compound	space group	case	experimental value	method	remark	result
InAl2NAs2	#119	+1% biaxial strain in the (001) plane	-	DFT (PBEsol)	-	minimum optical phonon frequency ω_min at the Γ point (imaginary modes negative) 54.72 cm-1
HfZr3CN3	#156	-	-	DFT (r2SCAN)	-	average DOS within approximately ±0.2 eV of the Fermi level 0.256 states/eV per atom
NbIrGe	#187	-	-	DFT (PBEsol)	-	ΘD (elastic) 383.8 K
Cd2Hg2ZnSTe4	Cm	-	-	SCAN+rVV10	doubtful: it includes the strain energy of another functional's geometry	ΔH_mix relative to Cd4ZnSTe4 (Cm) and Hg4ZnSTe4 (Cm) 8.673 meV atom⁻¹
ordered SnS1.5Te0.5	#164	+1% biaxial strain in the (0001) plane	-	SevenNet-0+D3(BJ) (machine-learned potential)	-	energy difference ΔE with respect to the unstrained lattice 1.446 meV atom⁻¹; direction-averaged in-plane stress σip (positive for tension) 0.962 GPa
RhAsTe	P213	-	-	r²SCAN+D3(BJ)-ATM	doubtful	relative permittivity εr (electronic contribution, averaged over directions) 21.63; directionally averaged long-wavelength refractive index 4.651
wurtzite GaAs	#186	-	GaAs (phase not stated): band gap 1.42 eV (298 K, direct, high purity)	HISS	-	theoretical electronic band gap 1.78 eV
Al3Se2S2	#12	-	-	hybrid DFT (HSE06)	-	average DOS within approximately ±0.4 eV of the Fermi level 0.180 states/eV per atom; Hill shear modulus 42.83 GPa; modulus of elasticity (Hill average) 105.7 GPa; ω_max(Γ) of the simulation cell 394.8 cm-1; polycrystalline Poisson's ratio ν (Hill average) 0.234; isotropic aggregate VP 5.696 km s⁻¹